r2SCAN predicts that Zr3Nb2MoN6 (P3m1, no. 156) has an a-axis lattice constant of 3.053 Å and a cell length c of 16.65 Å.
HISS predicts that CaLa2RhS2O4 (P-1, no. 2) has a magnetic moment of 0.10 μB/atom.
r²SCAN+rVV10 gives substitutional bismuth on the lead site (Bi(Pb)) in zero-dimensional perovskite Cs4PbBr6 (R-3c, no. 167) (1 out of 4) a net spin magnetic moment per cell of 1 Bohr magnetons and a maximum spin magnetic moment on a single atom of 0.501 Bohr magnetons.
WC gives Au4Cu2Zn3 (C2/m) a calculated E_gap of 0.00 eV.
LDA gives TaIr3 (R-3m, no. 166) (remark: doubtful: it includes the strain energy of another functional's geometry) a formation enthalpy of -0.70 eV atom⁻¹.
HSE06 predicts that Sb substituting for Te (site 2 of 3) in Zn4STe3 (R3m) (1 in 12) (remark: doubtful) has a calculated largest gap near E_F of 1.071 eV, a net spin magnetic moment per cell of 0.000 Bohr magnetons and a maximum spin magnetic moment on a single atom of 0.000 Bohr magnetons.
HSE06 predicts that a sheet of BiAsSe3 (R3m) (1 layer) has a CBM depth below vacuum of 4.85 eV.
PBEsol predicts that the (001) surface of rock-salt YSb (Fm-3m) (9.2 Å film) has a work function Φ of 3.99 eV.